formula  symmetry  system  method  remark  substitution energy [eV]
A-site-ordered perovskite CaO₁₂Pd₃V₄  -  Ta dopant on a vanadium site, 1 in 8  WC  doubtful: it includes the strain energy of another functional's geometry  -1.50
D03-ordered AlFe₃  -  Cr dopant on a Fe site (next to 8 Fe), 1 in 24  MACE-MPA-0 (machine-learned potential)  -  0.14
Co₂LaY  C2  Zn dopant on a Co site (site 1 of 2), 1 in 14  DFT (PBEsol)  doubtful: it relaxed to a cell whose proportions differ from the given one's by over 8%  -0.28
AuCuNi₂Sn₄  P-3m1  Cd dopant on a Sn site (next to 3 Cu and 3 Ni), 1 in 16  r²SCAN+SOC  doubtful: it includes the strain energy of another functional's geometry  0.52
MgPd₆Ta  P4/mmm  In dopant on a Mg site, 1 in 4  rev-vdW-DF2  doubtful: it includes the strain energy of another functional's geometry  -0.10
AsCaNi₂Si  I4mm  Ga dopant on an As site, 1 in 5  PET-OMat-S (machine-learned potential)  -  0.65
Ga5Al2As7  Imm2  Zn substituting for Ga (site 3 of 3), 1 in 10  WC  doubtful: it includes the strain energy of another functional's geometry  0.75
Ta2WMoN4  P2/m  V substituting for Ta (site 2 of 2), 1 in 8  DFT (PBEsol)  -  -0.06
A15 PtV₃  -  Pb dopant on a Pt site, 1 in 8  r²SCAN+rVV10  -  2.78
stephanite (Ag₅S₄Sb)  -  Cd dopant on a Sb site, 1 in 4  DFT (PBEsol)  -  0.49
Al₃Ga₄P₇  Imm2  Ge dopant on a Ga site (site 1 of 2), 1 in 8  HSE06 hybrid DFT  doubtful: it includes the strain energy of another functional's geometry  1.94
AgAuGa2Se4  I-4  Si substituting for Ga (site 1 of 2), 1 in 10  DFT-LDA  doubtful: it includes the strain energy of another functional's geometry  1.73
Sn5S8Se2  P-3m1  Ge substituting for Sn (site 1 of 3), 1 in 15  r²SCAN+D3(BJ)  -  1.01
O₄SiZr  I4₁/amd  Ag dopant on a Zr site, 1 in 6  DFT (PBEsol)  -  14.12
ReO2F3  P21/c  Cl substituting for O (site 2 of 2), 1 in 16  r2SCAN meta-GGA  doubtful: it includes the strain energy of another functional's geometry  1.41
4H-NbSe2  P-6m2  O substituting for Se (site 3 of 4), 1 in 24  r²SCAN+D3(BJ)  -  -1.82
GaAlBAs3  Pm  Se substituting for As (site 6 of 6), 1 in 24  DFT-LDA  doubtful: it includes the strain energy of another functional's geometry  0.70
Na₁₀Sn₁₂Sr  I-43m  Pb dopant on a Sn site, 1 in 24  DFT (PBEsol)  -  0.19
BaO  P4₂/mnm  Sr dopant on a Ba site, 1 in 16  HSE06 hybrid DFT  doubtful: it includes the strain energy of another functional's geometry  -0.16
NiPt  C2/m  Co dopant on a Ni site (next to 4 Ni and 8 Pt), 1 in 16  MACE-MPA-0 (machine-learned potential)  -  0.02
AlMo₂Ti  F-43m  Ga dopant on an Al site, 1 in 16  r²SCAN+rVV10  -  0.04
GeIr₂Mg₄Si  P-6m2  Bi dopant on a Ge site, 1 in 4  DFT (PBEsol)  -  1.73
Ca₂Ge₂NiRh  P-4m2  Pt dopant on a Rh site, 1 in 4  HSE06 hybrid DFT  doubtful: it includes the strain energy of another functional's geometry  -0.05
Heusler ScCu2Ga  Fm-3m  Lu substituting for Sc, 1 in 8  DFT (PBEsol)  -  0.27